K2CdH2Br2 (P4/mmm) / MACE-MPA-0+D3(BJ) (machine-learned potential) / V/N 24.9 A^3/atom